Calculated properties

compound & symmetry & theory & remark & energy of mixing ΔE_mix (reference states: ScBi3S6 and ScSb3S6, both in space group R-3) [meV/atom] \\
\hline
Sc2BiSb5S12 & P1, No. 1 & DFT-HSE06 & doubtful: it includes the strain energy of another functional's geometry & 1.056 \\